{"compound": "InSn₂V₉", "space_group": "Cmcm, No. 63", "method": "PBEsol", "net magnetic moment μ [μB per atom]": 0.00}
{"compound": "Bi₂IrTe₅", "space_group": "C2/m, No. 12", "method": "r2SCAN+rVV10", "net magnetic moment μ [μB per atom]": 0.00}
{"compound": "CsRb2TlAt4", "space_group": "Pmm2", "method": "r2SCAN+rVV10", "net magnetic moment μ [μB per atom]": 0.00}
{"compound": "MgScSbO5", "space_group": "P21/c", "method": "r²SCAN", "net magnetic moment μ [μB per atom]": 0.00}
{"compound": "Mg2WSe5", "space_group": "Pc", "method": "r2SCAN+rVV10", "net magnetic moment μ [μB per atom]": 0.00}
{"compound": "NiO₆Os₂", "space_group": "P4₂/mnm, No. 136", "method": "r2SCAN+U", "remark": "the magnetic order is undecided", "net magnetic moment μ [μB per atom]": 0.00}
{"compound": "ordered MgTe₀.₂₅Se₀.₇₅", "space_group": "R3m, No. 160", "method": "r2SCAN+rVV10", "net magnetic moment μ [μB per atom]": 0.00}
{"compound": "SeV", "space_group": "P6₃/mmc, No. 194", "method": "r2SCAN+rVV10", "net magnetic moment μ [μB per atom]": 0.00}
{"compound": "Cd2AsSe4F", "space_group": "Pbcn", "method": "r2SCAN+rVV10", "net magnetic moment μ [μB per atom]": 0.00}
{"compound": "NiSi₂V", "space_group": "P2₁/m, No. 11", "method": "r²SCAN", "net magnetic moment μ [μB per atom]": 0.00}
{"compound": "In₂MgO₅Sr", "space_group": "Cmcm, No. 63", "method": "r²SCAN", "net magnetic moment μ [μB per atom]": 0.00}
{"compound": "CoNi4Rh6Be4Al", "space_group": "P4/mmm", "method": "r²SCAN", "remark": "the magnetic order is undecided", "net magnetic moment μ [μB per atom]": 0.38}
{"compound": "Ir₂O₃", "space_group": "Imma, No. 74", "method": "r²SCAN", "net magnetic moment μ [μB per atom]": 0.00}
{"compound": "Cu₂IrO₄", "space_group": "Fd-3m, No. 227", "method": "r²SCAN", "net magnetic moment μ [μB per atom]": 0.11}
{"compound": "BaO₅Ru₂", "space_group": "R3m, No. 160", "method": "r²SCAN", "net magnetic moment μ [μB per atom]": 0.45}
{"compound": "Ca2RuNbO7", "space_group": "Ima2", "method": "r²SCAN", "net magnetic moment μ [μB per atom]": 0.00}
{"compound": "As₄F₂₅Fe₂H₃O₂", "space_group": "Pmc2₁, No. 26", "method": "r2SCAN+U+rVV10", "net magnetic moment μ [μB per atom]": 0.00}
{"compound": "Be₄CrH₄", "space_group": "I4/mmm, No. 139", "method": "PBEsol", "net magnetic moment μ [μB per atom]": 0.00}
{"compound": "Co₃TcTh", "space_group": "P-6m2, No. 187", "method": "r²SCAN", "net magnetic moment μ [μB per atom]": 0.00}
{"compound": "Fe₆TaTi", "space_group": "P-6m2, No. 187", "method": "r²SCAN", "net magnetic moment μ [μB per atom]": 1.50}
{"compound": "InN₄Y₃", "space_group": "R-3m, No. 166", "method": "r²SCAN", "net magnetic moment μ [μB per atom]": 0.00}
{"compound": "Co₂Cu₂H₅Ni₆", "space_group": "Cmmm, No. 65", "method": "r²SCAN", "remark": "the magnetic order is undecided", "net magnetic moment μ [μB per atom]": 0.00}
{"compound": "Ba₃Ge₅Na", "space_group": "Fdd2, No. 43", "method": "HSE06", "net magnetic moment μ [μB per atom]": 0.00}
{"compound": "FeGeS₂", "space_group": "P-4, No. 81", "method": "r2SCAN+rVV10", "remark": "the magnetic order is undecided", "net magnetic moment μ [μB per atom]": 0.00}
{"compound": "LaO₆V₃", "space_group": "P2₁/c, No. 14", "method": "HSE06", "net magnetic moment μ [μB per atom]": 0.00}
{"compound": "Br₂Sr", "space_group": "Pbca, No. 61", "method": "r²SCAN", "net magnetic moment μ [μB per atom]": 0.00}
{"compound": "MgCu2Ag", "space_group": "P3", "method": "r²SCAN", "net magnetic moment μ [μB per atom]": 0.00}
{"compound": "BaO₂Zr", "space_group": "I4/mmm, No. 139", "method": "r²SCAN", "net magnetic moment μ [μB per atom]": 0.00}
{"compound": "B₃BaC₂N", "space_group": "Pmma, No. 51", "method": "r²SCAN", "net magnetic moment μ [μB per atom]": 0.00}
{"compound": "GaSiSb", "space_group": "Imm2", "method": "r2SCAN+rVV10", "net magnetic moment μ [μB per atom]": 0.00}
{"compound": "Zn4SiN4", "space_group": "P42/nmc", "method": "r²SCAN", "net magnetic moment μ [μB per atom]": 0.00}
{"compound": "BO₄V", "space_group": "I-4, No. 82", "method": "HSE06", "net magnetic moment μ [μB per atom]": 0.00}